Computed values

Within r2SCAN+U, TiNb₂O₆ [C2] is found to have a mean net atomic charge of Ti from Bader analysis of 2.07 e, a mean net atomic charge of Nb from Bader analysis of 2.70 e and a mean net atomic charge of O from Bader analysis of -1.25 e. CaPdSi [P2₁/c] was studied in r²SCAN, where its mean net atomic charge of Ca from Bader analysis equals 1.39 e, its mean net atomic charge of Pd from Bader analysis equals -1.10 e and its mean net atomic charge of Si from Bader analysis equals -0.29 e. CoP2O7 [P-1] was studied in r2SCAN+U, where its mean net atomic charge of Co from Bader analysis equals 1.94 e, its mean net atomic charge of P from Bader analysis equals 3.90 e and its mean net atomic charge of O from Bader analysis equals -1.39 e. HgPuV₂O₈ [C2/m] was studied in r2SCAN+U, where its mean net atomic charge of Hg from Bader analysis equals 1.18 e, its mean net atomic charge of Pu from Bader analysis equals 2.61 e, its mean net atomic charge of V from Bader analysis equals 2.30 e and its mean net atomic charge of O from Bader analysis equals -1.05 e. Within r²SCAN, Cu₂Au₃Ge [P4/mmm] is found to have a mean net atomic charge of Cu from Bader analysis of 0.38 e, a mean net atomic charge of Au from Bader analysis of -0.34 e and a mean net atomic charge of Ge from Bader analysis of 0.25 e. Within r²SCAN, Ag₃ZnF₆ [P2₁/c] is found to have a mean net atomic charge of Ag from Bader analysis of 0.95 e, a mean net atomic charge of Zn from Bader analysis of 1.53 e and a mean net atomic charge of F from Bader analysis of -0.73 e. Within r²SCAN, Mn (elemental manganese) [P4₁32] is found to have a mean net atomic charge of Mn from Bader analysis of 0.00 e. Within r2SCAN+U, AgPuSnCl₆ [P3̄1c] is found to have a mean net atomic charge of Ag from Bader analysis of 0.63 e, a mean net atomic charge of Pu from Bader analysis of 2.07 e, a mean net atomic charge of Sn from Bader analysis of 1.40 e and a mean net atomic charge of Cl from Bader analysis of -0.68 e. LaCrUO₆ [P3̄1c] was studied in r2SCAN+U, where its mean net atomic charge of La from Bader analysis equals 2.28 e, its mean net atomic charge of Cr from Bader analysis equals 1.87 e, its mean net atomic charge of U from Bader analysis equals 2.98 e and its mean net atomic charge of O from Bader analysis equals -1.19 e. NiAl (nickel monoaluminide) [P2₁3] was studied in r²SCAN, where its mean net atomic charge of Ni from Bader analysis equals -1.90 e and its mean net atomic charge of Al from Bader analysis equals 1.90 e. Within r2SCAN+rVV10, TcI₃Br [P2₁/m] is found to have a mean net atomic charge of Tc from Bader analysis of 1.05 e, a mean net atomic charge of I from Bader analysis of -0.20 e and a mean net atomic charge of Br from Bader analysis of -0.44 e. Within r2SCAN+rVV10, Au₃F₈ [P2₁/c] is found to have a mean net atomic charge of Au from Bader analysis of 1.47 e and a mean net atomic charge of F from Bader analysis of -0.55 e. Within r2SCAN+rVV10, C₁₂H₂₀N₂O [P2₁] is found to have a mean net atomic charge of C from Bader analysis of 0.15 e, a mean net atomic charge of H from Bader analysis of 0.09 e, a mean net atomic charge of O from Bader analysis of -1.20 e and a mean net atomic charge of N from Bader analysis of -1.19 e. C12H14Br2I4N2Pb [P21/c] was studied in r2SCAN+rVV10, where its mean net atomic charge of N from Bader analysis equals -1.16 e, its mean net atomic charge of H from Bader analysis equals 0.25 e, its mean net atomic charge of Pb from Bader analysis equals 1.01 e, its mean net atomic charge of C from Bader analysis equals 0.03 e, its mean net atomic charge of I from Bader analysis equals -0.61 e and its mean net atomic charge of Br from Bader analysis equals -0.08 e. Within r²SCAN, Mg5(BO3)3F [Pnma] is found to have a mean net atomic charge of Mg from Bader analysis of 1.77 e, a mean net atomic charge of B from Bader analysis of 2.42 e, a mean net atomic charge of O from Bader analysis of -1.69 e and a mean net atomic charge of F from Bader analysis of -0.92 e. W₃Ge [Pm3̄n] was studied in r²SCAN, where its mean net atomic charge of W from Bader analysis equals 0.16 e and its mean net atomic charge of Ge from Bader analysis equals -0.49 e. Ti6MnFe [I4/mmm] was studied in r²SCAN, where its mean net atomic charge of Ti from Bader analysis equals 0.53 e, its mean net atomic charge of Mn from Bader analysis equals -1.45 e and its mean net atomic charge of Fe from Bader analysis equals -1.74 e. Within r2SCAN+U+rVV10, VF₃·2H₂O [P2₁/c] is found to have a mean net atomic charge of V from Bader analysis of 2.12 e, a mean net atomic charge of O from Bader analysis of -1.26 e, a mean net atomic charge of H from Bader analysis of 0.66 e and a mean net atomic charge of F from Bader analysis of -0.75 e. Within r²SCAN, La3Mg7In2 [R-3m] is found to have a mean net atomic charge of La from Bader analysis of 0.98 e, a mean net atomic charge of Mg from Bader analysis of 0.30 e and a mean net atomic charge of In from Bader analysis of -2.52 e. MgFe₆Sn₆ [P6/mmm] was studied in r²SCAN, where its mean net atomic charge of Mg from Bader analysis equals 1.61 e, its mean net atomic charge of Fe from Bader analysis equals 0.01 e and its mean net atomic charge of Sn from Bader analysis equals -0.28 e. Within r²SCAN, HfZn [Pm3̄m] is found to have a mean net atomic charge of Hf from Bader analysis of 1.06 e and a mean net atomic charge of Zn from Bader analysis of -1.06 e. Within r2SCAN+rVV10, C₂₈H₃₄N₄O₄ [P1̄] is found to have a mean net atomic charge of C from Bader analysis of 0.24 e, a mean net atomic charge of H from Bader analysis of 0.02 e, a mean net atomic charge of O from Bader analysis of -1.14 e and a mean net atomic charge of N from Bader analysis of -0.73 e. Within r²SCAN, Ti₅CrGa₂ [P4̄m2] is found to have a mean net atomic charge of Ti from Bader analysis of 0.72 e, a mean net atomic charge of Cr from Bader analysis of -0.34 e and a mean net atomic charge of Ga from Bader analysis of -1.63 e. Ce3EuO4Br4 [P4mm] was studied in r2SCAN+rVV10, where its mean net atomic charge of Ce from Bader analysis equals 2.13 e, its mean net atomic charge of Eu from Bader analysis equals 1.81 e, its mean net atomic charge of O from Bader analysis equals -1.31 e and its mean net atomic charge of Br from Bader analysis equals -0.74 e.